Computed values

HSE predicts that S_{O}-H_{i} in monoclinic HfO2 (remark: S_O–H_i(+7) is lower with its parts further apart; S_O–H_i(+7) may not be converged; the host may rearrange around S_O(+6); S_O(+6) may not be converged; a level of S_O–H_i may be missing) has a complex binding energy (positive means attraction) for S_{O}•••••• + H_{i}• ⇌ (S_{O}–H_{i})••••••• of -0.94 eV.